DFT results

Crystal	Case	Method	Remark	Result
glassy Si$_2$N$_2$O	one Ar atom, at one cell's bottleneck, in a ring of 5 Si, 4 N and 1 O atoms, centred 2.05 Å from the nearest atom of the undisturbed glass, closest contact Ar to Si 2.43 Å, at the transition state	r²SCAN+rVV10	a learned potential made the glass	Bader effective charge of argon -0.08 e; maximum displacement magnitude among the glass matrix atoms 0.47 Å; strain energy E$_{strain}$ of the host glass 1.25 eV
a-SiCN:H (21 at.% H, Si$_{46}$N$_{32}$C$_{26}$H$_{28}$)	one Ar atom, saddle-point configuration, bottleneck ring of one model cell (6 Si, 3 C, 3 N), center-to-nearest-atom distance 1.29 Å in the undisturbed glass, minimum contact distance 1.98 Å (Ar···H)	r²SCAN+rVV10	the glass is a bond-switching model	Bader effective charge of argon -0.06 e; maximum displacement magnitude among the glass matrix atoms 2.60 Å; strain energy E$_{strain}$ of the host glass 2.59 eV
non-crystalline silicon oxycarbide containing 9 atom % C but no H (simulation cell Si$_{42}$C$_{10}$O$_{64}$)	one Ar atom, transition state, bottleneck of one cell, ring atoms: 6 Si, 1 C and 5 O, center to nearest atom of unperturbed glass: 1.79 Å, shortest contact: 2.44 Å for Ar–O	r²SCAN+rVV10	the glass is a bond-switching model	Bader effective charge of argon -0.02 e; maximum displacement magnitude among the glass matrix atoms 0.72 Å; strain energy E$_{strain}$ of the host glass 1.26 eV
glassy ZrO$_2$	one Ar atom, most stable site in a single supercell, center 2.13 Å from the nearest unperturbed host atom, shortest guest–host distance d(Ar–O) = 2.62 Å, static	r²SCAN+rVV10	a learned potential made the glass	Bader effective charge of argon -0.03 e; maximum displacement magnitude among the glass matrix atoms 0.51 Å; strain energy E$_{strain}$ of the host glass 0.48 eV
Si$_{32}$C$_{16}$O$_{48}$H$_{32}$ supercell representing OSG (SiCOH) with one CH$_2$ bridge per three oxygen bridges	one Ar atom, saddle-point configuration, bottleneck ring of one model cell (8 Si, 3 C, 5 O), center-to-nearest-atom distance 1.76 Å in the undisturbed glass, minimum contact distance 2.32 Å (Ar···H)	r²SCAN+rVV10	the glass is a bond-switching model	Bader effective charge of argon -0.01 e; maximum displacement magnitude among the glass matrix atoms 0.85 Å; strain energy E$_{strain}$ of the host glass 0.31 eV
borosilicate glass with four B to 15 Si (modelled as Si30B8O72)	one Ar atom, at one cell's bottleneck, in a ring of 7 Si, 1 B and 8 O atoms, centred 1.94 Å from the nearest atom of the undisturbed glass, closest contact Ar to O 2.65 Å, at the transition state	r²SCAN+rVV10	the glass is a bond-switching model	Bader effective charge of argon -0.01 e; maximum displacement magnitude among the glass matrix atoms 0.73 Å; strain energy E$_{strain}$ of the host glass 0.75 eV
amorphous Al3O3N	one Ar atom, at one cell's bottleneck, in a ring of 5 Al, 1 N and 4 O atoms, centred 1.76 Å from the nearest atom of the undisturbed glass, closest contact Ar to O 2.42 Å, at the transition state	r²SCAN+rVV10	a learned potential made the glass; bonds of the glass change	Bader effective charge of argon -0.10 e; maximum displacement magnitude among the glass matrix atoms 1.67 Å; strain energy E$_{strain}$ of the host glass 1.96 eV; strain energy remaining after removal of the gas 0.59 eV
glassy Al$_2$SiO$_5$	one Ar atom, most stable site in a single supercell, center 2.91 Å from the nearest unperturbed host atom, shortest guest–host distance d(Ar–O) = 3.00 Å, static	r²SCAN+rVV10	a learned potential made the glass; bonds of the glass change	Bader effective charge of argon -0.01 e; maximum displacement magnitude among the glass matrix atoms 0.46 Å; strain energy E$_{strain}$ of the host glass 0.04 eV